Simulation summary

Q: What does HSE06 on r²SCAN geometries give for an O atom (bonded to 2 In and 2 Ga; 4.00 Å from the defect) at interstitial H (charge -1; as H on metal; nearest metals In at 1.8 Å, Ga at 2.3 Å, Ga at 2.5 Å, In at 3.0 Å and In at 3.1 Å) in amorphous In-Ga oxide (In:Ga = 1:2) (remark: such values missed their lab check; a learned potential made the glass; usually not the lowest form at this charge)?
A: The NQCC C_Q for ¹⁷O is -3.02 MHz.

Q: What does LAK on r²SCAN geometries give for an O atom (bonded to 4 Zn; 3.03 Å from the defect) at interstitial H (charge -1; as a hydroxyl; nearest metals Zn at 2.2 Å, Zn at 2.4 Å, Zn at 2.4 Å, Zn at 2.5 Å and Zn at 2.6 Å) in amorphous Ga-Zn-O with Ga:Zn = 1:2 (remark: such values missed their lab check; a learned potential made the glass; metals trap two of the electrons, and in HSE06 such forms are almost never as stable as charge +1; includes a lasting rearrangement of the glass; the sign means little, as η is near 1)?
A: The NQCC C_Q for ¹⁷O is 1.88 MHz.

Q: What does HSE06 on r²SCAN geometries give for an O atom (bonded to 1 Ga and 2 Zn; to 2 Ga and 2 Zn without the defect; 1.75 Å from the defect) at an O vacancy (charge +2; the missing O was bonded to 2 Ga and 2 Zn; nearest metals Ga at 2.0 Å, Zn at 2.4 Å, Ga at 2.8 Å, Zn at 2.9 Å and Zn at 3.3 Å) in amorphous In-Ga-Zn oxide (In:Ga:Zn = 1:4:1) (remark: such values missed their lab check; a learned potential made the glass)?
A: The NQCC C_Q for ¹⁷O is -5.58 MHz.

Q: What does DFT-r2SCAN give for an O atom (bonded to 2 Ga and 1 Zn at 1.88 to 1.95 Å) in amorphous 1:2:1 indium-gallium-zinc oxide (defect-free, melt-quenched sample 7) (remark: such values missed their lab check; a learned potential made the glass)?
A: The NQCC C_Q for ¹⁷O is 5.57 MHz and the electric field gradient asymmetry parameter is 0.52.

Task: estimate the HSE06 on r²SCAN geometries result for an O atom (bonded to 2 In and 1 Ga; 3.18 Å from the defect) at an O vacancy (charge 0; the missing O was bonded to 2 In and 2 Ga; nearest metals In at 2.0 Å, Ga at 2.0 Å, Ga at 2.4 Å, In at 2.9 Å and In at 3.4 Å) in amorphous In-Ga oxide (In:Ga = 1:1) (remark: such values missed their lab check; a learned potential made the glass).
Answer: NQCC C_Q for ¹⁷O 5.72 MHz

Q: What does LAK on r²SCAN geometries give for an O atom (bonded to 1 In and 3 Zn; 2.91 Å from the defect) at an O vacancy holding one H (charge +1; as H on metal; the missing O was bonded to 4 Zn; nearest metals Zn at 1.8 Å, Zn at 1.8 Å, Zn at 2.0 Å, Zn at 2.4 Å and Zn at 3.1 Å) in amorphous In-Zn-O with In:Zn = 1:2 (remark: such values missed their lab check; a learned potential made the glass)?
A: The NQCC C_Q for ¹⁷O is -2.56 MHz.

Task: estimate the HSE06 on r²SCAN geometries result for an O atom (neighbours Ga at 1.84 Å (which has 4 O), In at 2.18 Å (6 O), In at 2.26 Å (5 O); 2.58 Å from the defect) at interstitial H (charge -1; as H on metal; nearest metals Ga at 1.6 Å, In at 2.5 Å, In at 2.8 Å, In at 3.0 Å and Ga at 3.2 Å) in amorphous In-Ga-O with In:Ga = 2:1 (remark: such values missed their lab check; a learned potential made the glass; usually not the lowest form at this charge).
Answer: NQCC C_Q for ¹⁷O 4.40 MHz and electric field gradient asymmetry parameter 0.30

Q: What does HSE06 on r²SCAN geometries give for an O atom (bonded to 3 Ga; 3.58 Å from the defect) at interstitial H (charge -1; as a hydroxyl; nearest metals Ga at 2.4 Å, Zn at 2.5 Å, Zn at 2.7 Å, Ga at 3.2 Å and Ga at 3.2 Å) in amorphous Ga-Zn oxide (Ga:Zn = 2:1) (remark: such values missed their lab check; a learned potential made the glass; metals trap two of the electrons)?
A: The NQCC C_Q for ¹⁷O is 6.35 MHz.

Q: What does DFT-r2SCAN give for an O atom (neighbours Ga at 1.85 Å (which has 4 O), Ga at 1.98 Å (5 O), In at 2.25 Å (5 O); 2.39 Å from the defect) at an O vacancy (charge +2; the missing O was bonded to 2 Ga and 1 Zn; nearest metals Zn at 2.1 Å, Ga at 2.4 Å, Zn at 2.9 Å, Ga at 2.9 Å and In at 3.1 Å) in amorphous InGaZnO4 (remark: such values missed their lab check; a learned potential made the glass)?
A: The NQCC C_Q for ¹⁷O is -3.74 MHz and the electric field gradient asymmetry parameter is 0.73.

Q: What does DFT-r2SCAN give for an O atom (bonded to 4 Zn; 3.54 Å from the defect) (the lower in coupling of 2 such) at interstitial H (charge +1; as a hydroxyl; nearest metals Zn at 2.3 Å, Zn at 2.3 Å, Zn at 2.6 Å, Zn at 2.6 Å and Zn at 2.7 Å) in amorphous In-Zn-O with In:Zn = 1:5 (remark: such values missed their lab check; a learned potential made the glass)?
A: The NQCC C_Q for ¹⁷O is 1.47 MHz and the electric field gradient asymmetry parameter is 0.08.

Q: What does HSE06 on r²SCAN geometries give for an O atom (bonded to 1 In and 2 Ga; 3.10 Å from the defect) at an O vacancy holding two H (charge +2; as one H on metal and a hydroxyl; the missing O was bonded to 1 In, 2 Ga and 1 Zn; nearest metals Ga at 1.8 Å, Ga at 2.3 Å, In at 2.4 Å, Zn at 2.8 Å and Ga at 3.4 Å) in amorphous 2:3:1 indium-gallium-zinc oxide (remark: such values missed their lab check; a learned potential made the glass)?
A: The NQCC C_Q for ¹⁷O is 5.31 MHz.

Q: What does DFT-r2SCAN give for an O atom (bonded to 3 In and 2 Zn; 3.21 Å from the defect) at an O vacancy holding one H (charge +1; as H on metal; the missing O was bonded to 1 In and 3 Zn; nearest metals Zn at 1.7 Å, Zn at 2.2 Å, In at 2.2 Å, Zn at 2.5 Å and Zn at 3.2 Å) in amorphous In-Zn oxide (In:Zn = 1:3) (remark: such values missed their lab check; a learned potential made the glass)?
A: The NQCC C_Q for ¹⁷O is -2.33 MHz and the electric field gradient asymmetry parameter is 0.89.

Task: estimate the HSE06 on r²SCAN geometries result for an O atom (bonded to 3 Ga; 3.07 Å from the defect) at an O vacancy (charge 0; the missing O was bonded to 3 Ga; nearest metals Ga at 1.5 Å, Ga at 1.6 Å, Ga at 2.2 Å, Ga at 3.1 Å and Zn at 3.5 Å) in amorphous Ga-Zn-O with Ga:Zn = 5:1 (remark: such values missed their lab check; a learned potential made the glass).
Answer: NQCC C_Q for ¹⁷O 5.16 MHz

Task: estimate the LAK on r²SCAN geometries result for an O atom (bonded to 3 In and 1 Zn; 3.99 Å from the defect) at interstitial H (charge -1; as H on metal; nearest metals In at 1.9 Å, In at 1.9 Å, In at 3.2 Å, In at 3.2 Å and In at 3.5 Å) in amorphous In-Zn oxide (In:Zn = 5:1) (remark: such values missed their lab check; a learned potential made the glass; usually not the lowest form at this charge; includes a lasting rearrangement of the glass; the sign means little, as η is near 1).
Answer: NQCC C_Q for ¹⁷O -0.98 MHz

Q: What does LAK on r²SCAN geometries give for an O atom (bonded to 3 Ga; 3.79 Å from the defect) at interstitial H (charge +1; as a hydroxyl; nearest metals Ga at 2.4 Å, Ga at 2.5 Å, Ga at 2.8 Å, Ga at 3.0 Å and Ga at 3.1 Å) in amorphous Ga2O3 (remark: such values missed their lab check; a learned potential made the glass; includes a lasting rearrangement of the glass; the sign means little, as η is near 1)?
A: The NQCC C_Q for ¹⁷O is -4.44 MHz.

Task: estimate the DFT-r2SCAN result for an O atom (bonded to 1 In and 3 Zn at 1.99 to 2.15 Å) in amorphous In-Zn-O with In:Zn = 2:1 (defect-free, melt-quenched sample 5) (remark: such values missed their lab check; a learned potential made the glass).
Answer: NQCC C_Q for ¹⁷O -3.21 MHz and electric field gradient asymmetry parameter 0.47

Task: estimate the HSE06 on r²SCAN geometries result for an O atom (bonded to 1 In and 2 Ga; 2.16 Å from the defect) at interstitial H (charge +1; as a hydroxyl; nearest metals Ga at 2.3 Å, In at 2.6 Å, Ga at 2.7 Å, In at 2.9 Å and In at 2.9 Å) in amorphous In-Ga-O with In:Ga = 1:5 (remark: such values missed their lab check; a learned potential made the glass).
Answer: NQCC C_Q for ¹⁷O 4.42 MHz

Task: estimate the DFT-r2SCAN result for an O atom (bonded to 4 Zn at 1.93 to 2.03 Å) in amorphous Ga-Zn-O with Ga:Zn = 1:5 (defect-free, melt-quenched sample 4) (remark: such values missed their lab check; a learned potential made the glass; the sign means little, as η is near 1).
Answer: NQCC C_Q for ¹⁷O 1.85 MHz and electric field gradient asymmetry parameter 0.92

Q: What does LAK on r²SCAN geometries give for an O atom (bonded to 1 In and 2 Zn; 3.71 Å from the defect) at interstitial H (charge -1; as H on metal; nearest metals Ga at 1.6 Å, In at 2.1 Å, In at 2.9 Å, Zn at 3.4 Å and Ga at 3.7 Å) in amorphous 2:1:3 indium-gallium-zinc oxide (remark: such values missed their lab check; a learned potential made the glass; usually not the lowest form at this charge; includes a lasting rearrangement of the glass)?
A: The NQCC C_Q for ¹⁷O is 5.13 MHz.

Task: estimate the HSE06 on r²SCAN geometries result for an O atom (bonded to 2 In and 2 Ga; 3.88 Å from the defect) at interstitial H (charge +1; as a hydroxyl; nearest metals Ga at 2.4 Å, In at 2.5 Å, In at 2.8 Å, In at 2.9 Å and In at 3.0 Å) in amorphous 3:2:1 indium-gallium-zinc oxide (remark: such values missed their lab check; a learned potential made the glass).
Answer: NQCC C_Q for ¹⁷O 1.96 MHz

Task: estimate the LAK on r²SCAN geometries result for an O atom (bonded to 2 In and 1 Ga; 2.50 Å from the defect) at interstitial H (charge -1; as a hydroxyl; nearest metals In at 2.5 Å, Ga at 2.7 Å, In at 2.8 Å, In at 2.8 Å and In at 3.1 Å) in amorphous In-Ga-O with In:Ga = 3:1 (remark: such values missed their lab check; a learned potential made the glass; metals trap two of the electrons, and in HSE06 such forms are almost never as stable as charge +1).
Answer: NQCC C_Q for ¹⁷O 3.88 MHz

Q: What does LAK on r²SCAN geometries give for an O atom (bonded to 2 Ga and 1 Zn; 3.28 Å from the defect) at an O vacancy (charge +2; the missing O was bonded to 2 Ga and 1 Zn; nearest metals Zn at 2.5 Å, Ga at 2.9 Å, Ga at 2.9 Å, Zn at 2.9 Å and Ga at 3.1 Å) in amorphous Ga-Zn-O with Ga:Zn = 1:1 (remark: such values missed their lab check; a learned potential made the glass; includes a lasting rearrangement of the glass; the sign means little, as η is near 1)?
A: The NQCC C_Q for ¹⁷O is -4.96 MHz.

Q: What does HSE06 on r²SCAN geometries give for an O atom (bonded to 3 In; 4.00 Å from the defect) at an O vacancy with one H 3.4 Å away (charge -1; as H on metal; the missing O was bonded to 2 In, 1 Ga and 1 Zn; the metals nearest to the vacant site are In at 1.9 Å, In at 1.9 Å, In at 2.5 Å, Zn at 2.5 Å and Ga at 3.3 Å) in amorphous 3:1:1 indium-gallium-zinc oxide (remark: such values missed their lab check; a learned potential made the glass; metals trap two of the electrons, and in HSE06 such forms are almost never as stable as charge +1)?
A: The NQCC C_Q for ¹⁷O is -3.46 MHz.

Task: estimate the LAK on r²SCAN geometries result for an O atom (bonded to 2 In and 1 Ga; 2.73 Å from the defect) at an O vacancy with one H 3.5 Å away (charge -1; as H on metal; the missing O was bonded to 2 In and 1 Ga; the metals nearest to the vacant site are In at 1.7 Å, In at 1.8 Å, In at 2.1 Å, In at 3.0 Å and In at 3.6 Å) in amorphous 4:1:1 indium-gallium-zinc oxide (remark: such values missed their lab check; a learned potential made the glass; it may ionize in a larger cell; metals trap two of the electrons, and in HSE06 such forms are almost never as stable as charge +1).
Answer: NQCC C_Q for ¹⁷O -3.33 MHz